DFT results

Formula & Space group & Case & Method & Remark & Result \\
\hline
the aqueous cleavage of the Ge-H bond of GeH(SiH3)F-H (a cluster model of SiGe) by HF & - & 3 further explicit waters, etchant at 1 mol/L, an alternative to the lowest path found, direct path with no adduct & PBE0-D3(BJ)/SMD//B3LYP-D4 & this method missed its lab check; ωB97M-V's barriers for Ge and SiGe are far above those from measured etch rates & activation free energy at 25 °C (largest rise from the reactants or any earlier minimum) 121.3 kJ mol⁻¹ \\
a 5-layer stack of WSe2 in AbA BcB AbA CaC AbA stacking & - & sites lettered from the bottom, anions in capitals & r²SCAN+rVV10 & not checked against measurements & change in average atomic-site electrostatic potential from layer 4 to layer 5 (numbered from the bottom up) -53.7 mV; electron transfer into layer 5 from the underlying layer 4 1.52 ×10¹² cm⁻² \\
B solute at the Σ5(001) twist GB in bcc Mo & - & interstitial impurity, 1.01 impurity atoms per nm² & PBEsol + Landauer transport & the same calculation in r2SCAN missed its lab check on pure metals' clean boundaries; may not be converged & additional specific resistance due to the solute 0.020 fΩ m²; resistance–area product (RA) 1.09 fΩ m²; mean reflection coefficient for electrons 58.1 %; ballistic Landauer conductance per unit area 0.5338 ×10¹⁵ S/m² \\
reaction Ni(EtCp)2(g) + 2 SiH3CH3(g) → NiSi2(s) + 2 cyclo[C(CCH2)CHCHCHCH](g) + 6 H2(g) + 2 CH3(g) & - & - & r²SCAN+rVV10//rev-vdW-DF2 & this method missed its lab check, putting depositions too far uphill & ΔE_rxn (electronic) 8.94 eV; free energy change of the reaction at 200 °C, 1 bar of each gas 3.51 eV; free energy change of the reaction at 300 °C, 1 bar of each gas 2.60 eV; free energy change of the reaction at 400 °C, 1 bar of each gas 1.68 eV \\
a 2-atom Ni cluster on a free monolayer of MoS2, with one top S in 16 missing & - & lowest flat-lying form & r²SCAN+rVV10 & - & minimum Ni–Ni distance within the cluster 2.26 Å; shortest adsorbate–S(surface) distance 2.17 Å; Q_Bader of the cluster 0.20 e; μ_spin(cluster), Hirshfeld 0.0 Bohr magnetons; cluster–support adhesion energy, E_adh (gas-phase cluster fixed in the adsorbed geometry as reference, positive for binding) 5.36 eV \\
cell of 16 MgO formula units in the NaCl structure with 2 Be substituting for Mg & - & one quasi-random cell, stress-free, space group Cm, pseudocubic axes a ≤ b ≤ c, single domain at 0 K and fixed strain & LDA & not checked against measurements; r2SCAN+rVV10 misses the rise in permittivity seen in real (Be,Mg)O films & effective dielectric constant along the c axis over a ±1 MV/cm field range 10.4; P_ind (1 MV/cm, c axis, stiffer polarity) 0.83 μC/cm2; capacitive energy density on charging to 1 MV/cm along +c or −c, whichever is dielectrically stiffer 0.41 J/cm³; field-induced polarisation along c at 1 MV/cm, softer sense 0.83 μC/cm2; stored energy density W at E = 1 MV/cm (E ∥ c, softer sense) 0.42 J/cm³ \\
tungsten carbide WC & P-6m2 & free-standing (0001) nanofilm (thickness 2.41 nm), 17 atomic layers thick, W-terminated top and bottom, current in the [11-20] direction at 300 K & r²SCAN & not checked against measurements & ballistic conductance per width G/W at -0.2 eV relative to the Fermi level 12.5 G₀/nm; ballistic conductance per width G/W at -0.1 eV relative to the Fermi level 11.0 G₀/nm; ballistic conductance per width G/W at +0.1 eV relative to the Fermi level 8.48 G₀/nm; ballistic conductance per width G/W at +0.2 eV relative to the Fermi level 7.66 G₀/nm \\
individual Rh atom on an uncovered ZrN(100) substrate & - & - & transition-state theory on RPBE with r²SCAN+rVV10's prefactor & the same calculation in r2SCAN+rVV10 missed its lab check on barriers; the program warned about an electronic state & jump rate per path along the easiest diffusion direction at 25 °C 0.17 s⁻¹; jump rate per path along the easiest diffusion direction at 100 °C 69 s⁻¹; jump rate per path along the easiest diffusion direction at 250 °C 63000 s⁻¹; jump rate per path along the easiest diffusion direction at 400 °C 2.8e+06 s⁻¹ \\
Rh(111) with adsorbed cyclo-CH2CH2CH2CH2CH2CH2CH2CH2 & - & - & r²SCAN+rVV10//rev-vdW-DF2 & the same calculation in rev-vdW-DF2 missed its lab check on binding energies; the slab's lower magnetic state isn't used & adsorption Gibbs free energy ΔG_ads(T, p) at T = 200 °C and p = 10 Pa, harmonic approximation 0.06 eV; adsorption Gibbs free energy ΔG_ads(T, p) at T = 300 °C and p = 10 Pa, harmonic approximation 0.31 eV; adsorption Gibbs free energy ΔG_ads(T, p) at T = 400 °C and p = 10 Pa, harmonic approximation 0.56 eV \\
pristine NiAl(110) & - & C atom (in C2H6Ga; bonded to 3 H and Ga; one of 2 alike) of reacted GaMe3 (split into C2H6Ga (on Ni) and CH3 (on Al and Ni)), 1.08 nm⁻² coverage & r²SCAN ΔSCF on r²SCAN+rVV10 geometries & its lab check passed, but had no case like this; other products may be lower & C 1s core-level binding energy relative to EF (calibrated against one experimental peak) 283.26 eV \\
beta-Si3N4 & P6_3/m & hydrogen interstitial paired with a substitutional carbon impurity at the nitrogen site, charge 0, on the N site with 3 Si at 1.73 to 1.74 Å, atom: C with 1 H at 1.11 Å and 3 Si at 1.82 Å, part of the defect & r²SCAN ΔSCF & such values missed their lab check & C 1s core-level shift with respect to C_Si in the 0 charge state -6.29 eV; initial-state contribution to the C 1s core-level shift relative to substitutional C on the Si site in charge state 0 -6.40 eV; C 1s XPS shift due to final-state effects (referenced to carbon substituting for silicon in the 0 charge state) 0.11 eV \\
cadmium atom replacing tin in a free-standing 1T-SnSe2 monolayer & - & - & HSE06 & not checked against measurements & formation energy when neutral (from hcp Cd and α-Sn) 1.18 eV \\
amorphous indium gallium zinc oxide with an atomic ratio of In:Ga:Zn = 1:2:1 & - & O atom (bonded to 1 In, 1 Ga and 1 Zn; 2.57 Å from the defect) at an O vacancy holding two H (charge 0; as two H on metals; the missing O was bonded to 1 In, 2 Ga and 1 Zn; nearest metals Ga at 1.8 Å, Ga at 2.1 Å, In at 2.1 Å, Zn at 2.6 Å and Zn at 3.6 Å) & r²SCAN & not checked against measurements; a learned potential made the glass; with the core hole its sign may differ & initial-state O 1s core-level binding energy shift relative to the O average in the defect-free film -0.21 eV; change in the atom's initial-state O 1s binding energy on introducing the defect 0.01 eV \\
P21/c monoclinic HfO2 with 12.5% Al and 6.25% Ge cation-site substitution and 3.12% compensating O-site vacancies & - & fully relaxed, single Hf26Al4Ge2O62 SQS & GGA-PBEsol & not checked against measurements & pseudocubic short-axis length 5.066 Å; middle pseudocubic lattice parameter 5.093 Å; largest of the three pseudocubic cell lengths 5.255 Å \\
nitrogen incorporated in place of oxygen in an amorphous oxide of In, Ga and Zn in the atomic ratio 2:1:1 & - & O site originally coordinated by two Ga (1.86, 1.88 Å), one Zn (2.10 Å) and one In (2.14 Å) & HSE06 (relaxed in HSE06) & a learned potential made the glass; not checked against measurements, and a related check on crystals missed; the RPA puts such levels lower in energy; one site in one model & charge-state transition level (+1/−1) under the CBM 0.96 eV \\
gaseous SnMe3(GeH3) & - & name: (germyl)trimethyltin & B2GP-PLYP-D3(BJ)//ωB97X-D3(BJ) & not checked against measurements; the ion is at best metastable & electron affinity (adiabatic) -0.18 eV; vertical detachment energy of the anion 1.09 eV \\
gallium arsenide GaAs & F-43m & coherent (111) twin boundary, ortho-twin, ε∥ = −2% (biaxial), boundary spacing 36 Å & TASK on r²SCAN geometries & not checked against measurements; a shift away from the gap comes only from the repetition & calculated bandgap narrowing 0.004 eV; valence band edge shift with respect to the perfect crystal 0.010 eV; E_CBM − E_CBM(perfect crystal) 0.006 eV \\
the reaction Cu(hfac)2* → Cu(hfac)* + hfac* on Al-terminated θ-CuAl2(001) precovered with 15.9 Al per nm² & - & 1.83 nm² cell, hfac: hexafluoroacetylacetonate & harmonic transition-state theory on RPBE//rev-vdW-DF2 & may be too fast, as any rise to the separated fragments isn't counted & log10 of the reactive sticking probability at 300 °C 0.0 \\
wz-AlN with a cation-site Gd concentration of 25% & - & fully relaxed, single Al36Gd12N48 SQS & r²SCAN & not checked against measurements & a-axis lattice constant 3.293 Å; cell length c 5.177 Å \\
MoS2–WS2–MoS2 trilayer slab with atomic planes in the sequence AbA BcB CaC from bottom to top & - & atomic planes listed from the bottom, A/B/C for anions, layers strained to share one in-plane unit cell & optB86b-vdW & not checked against measurements & valence-band maximum (VBM) vs. vacuum above the slab -5.532 eV; CBM energy referenced to the top-surface vacuum level -4.480 eV \\
Ti(cyclo[CCHCHCHCH])(N(CH3)2)3 adsorbed on Al-terminated γ-TiAl(110) & - & - & optB88-vdW//rev-vdW-DF2 & the same calculation in rev-vdW-DF2 missed its lab check & formation energy relative to Ti(s), CH4(g), NH3(g) and H2(g) 7.96 eV \\
the reaction Al(C2H5)2(Cp)* → Al(C2H5)2* + (Cp)* on Al-terminated Al3Ti(110) & - & - & optB88-vdW//rev-vdW-DF2 & the same calculation in rev-vdW-DF2 missed its lab check; the barrier may be far too high, as the path may not begin at the reactant's lowest pose; DFT didn't follow the whole path & activation energy from the adsorbed reactant 0.46 eV; saddle-point energy with respect to the gaseous reactant -0.66 eV \\
an O vacancy with added 2 F near the interface of amorphous HfO2 on amorphous InGa3Zn2O8 & - & 1.4 Å into the amorphous InGa3Zn2O8 from interface 1 & HISS & one site in one model; includes a wider rearrangement of the stack; not checked against measurements & total energy gain from adding 2 free F atoms, charge state 0 throughout 8.67 eV; total energy gain from adding 2 free F atoms, with the Fermi level at the bottom of the conduction band of amorphous InGa3Zn2O8 8.67 eV \\
the gas-phase dissociation Ge(O)Me → GeMe + O & - & - & ωB97M-V//ωB97X-D3(BJ) & not checked against measurements & bond strength (BDE, 0 K) 4.53 eV \\
gaseous HfH3⁻ & - & singlet, anion of: hafnium trihydride & ωB97X-D3(BJ) & a ground state's spin is unsure & q_Hirshfeld(Hf) -0.22 e; Hirshfeld charge q(H) per atom -0.26 e \\
densified a-SiO2 & - & one CO2 molecule, at the bottleneck of one simulation cell, in a ring of 10 Si and 10 O, centered 1.97 Å from the nearest atom of the unperturbed glass, shortest O–O contact 2.47 Å & r²SCAN on r²SCAN+rVV10 geometries & not checked against measurements; the glass is a bond-switching model & permeation activation energy EP (maximum along the most favorable pathway through the glass, measured from the free gas) 2.16 eV; diffusion barrier (highest point on the lowest-barrier path through the glass, relative to the lowest-energy site) 2.09 eV \\
the gas-phase dissociative electron attachment e⁻ + La(SiH3)Cl2 → La(SiH3)Cl⁻ + Cl & - & - & r²SCAN-D4//ωB97X-D3(BJ) & not checked against measurements & 0 K thermochemical threshold energy 3.95 eV \\
amorphous phase of HfO2 & - & reaction Hf-O + H2O → Hf-OH + H-O of one molecule with one Hf-O bond, at one representative 2.21 Å Hf–O bond, attacked Hf coordinated by 6 O, leaving O by 4 Hf at 92°, 97° and 121° to that bond & r²SCAN+rVV10 & a learned potential made the glass; other bonds change too; rough, as the saddle's unstable mode wasn't resolved & ZPE(TS) − ZPE(free gas) − ZPE(empty glass) 0.06 eV \\
two-atom system of uncharged Ge and Ag in free space & - & lowest potential curve found, separated-atom asymptote set to zero & scalar-relativistic Hartree-Fock & not checked against measurements & pair interaction energy at an interatomic distance of 0.3 Å 9319.0 eV; pair interaction energy at an interatomic distance of 0.35 Å 6228.1 eV; pair interaction energy at an interatomic distance of 0.4 Å 4363.8 eV; pair interaction energy at an interatomic distance of 0.45 Å 3142.5 eV; pair interaction energy at an interatomic distance of 0.5 Å 2234.0 eV; pair interaction energy at an interatomic distance of 0.6 Å 1196.1 eV \\
aqueous-phase attack of the OH⁻ ion that cleaves the Si–N bond of Si(NH2)(OH)2-NH2 (a cluster representing silicon nitride) & - & 3 additional explicit water molecules, 1 M etchant, associative mechanism & ωB97M-V/C-PCM//B3LYP-D4 & this method missed its lab check; the change with temperature is unreliable; ωB97M-V's Si-N barriers are far below those from measured etch rates & log10 of the reaction rate per bond in 1/s from the Eyring equation at 80 °C with 1 M etchant 4.1 \\
pristine TiN(100) & - & reaction Mo(NMe2)4 → C8H23MoN4* + H* (by C-H scission, on the surface's metal atoms; Mo(NMe2)4 = tetrakis(dimethylamido)molybdenum) at a full inhibitor layer of butanethiol (bound by BuSH → C4H9S* + ½ H2; 5.6 per nm²), less one molecule per cell,, 1.78 nm² supercell, gas pressure 10 Pa & transition-state theory on rev-vdW-DF2//r²SCAN+rVV10 & not checked against measurements; from a constrained structure, not a true saddle; its electronic state is in doubt; the inhibitors move aside, over an unknown barrier; the reference layer relaxed to a lower form; with estimated vibrations & log10 of the rate constant from the adsorbed state in s⁻¹ at 250 °C -31.0 \\
InGaZnO4 (amorphous) & - & O atom (neighbours Zn at 1.88 Å (which has 3 O), Zn at 1.98 Å (4 O), Zn at 2.05 Å (4 O), Zn at 2.12 Å (4 O); 2.34 Å from the defect) at an O vacancy (charge +2; the missing O was bonded to 2 In and 2 Zn; nearest metals Zn at 2.2 Å, In at 2.3 Å, In at 2.4 Å, Zn at 2.5 Å and Zn at 3.4 Å) & HSE06 ΔSCF on r²SCAN geometries & not checked against measurements; a learned potential made the glass; without the cell's charged background, about 0.2 eV higher per unit of positive charge & O 1s BE shift vs. mean O BE of the defect-free film 0.32 eV \\